* AgOF(0 1 0) (space group P-1, no. 2), outermost layer F, subsurface Ag, from the bulk band edges: r2SCAN electron affinity 5.2 eV
* Nb2RuPtSn2 (space group I-42d), (101) surface, ending in half a plane of NbSn over Pt, NbSn and Ru, from the bulk band edges: HSE06 electron affinity 3.6 eV
* KPrS2 (space group R-3m), (10-11) surface, ending in half a plane of K over S, from the bulk band edges: r2SCAN+rVV10 (remark: 4f levels left out) electron affinity 2.4 eV
* Fe10O11 (space group P-1), (001) surface, ending in O over Fe, O and Fe, from the bulk band edges: r2SCAN+U electron affinity 3.2 eV
* stannite-type Cu2CdGeTe4(1 0 1), outermost layer half a plane of Cd, subsurface Te, from the bulk band edges: HSE06 electron affinity 4.4 eV
* AgCdAlTe3 (space group Cm), (010) surface, ending in AgCdAlTe3 over AgCdAlTe3, from the bulk band edges: r2SCAN+rVV10 electron affinity 4.1 eV
* SrCd2As2(10-11) (space group P-3m1, no. 164), outermost layer Cd, subsurface As, from the bulk band edges: r2SCAN+rVV10 electron affinity 3.2 eV
* C4H16Ga2MnN4S4(0 0 1) (space group C2/c, no. 15), outermost layer half a plane of S, subsurface 2 H, from the bulk band edges: r2SCAN+rVV10 electron affinity 3.0 eV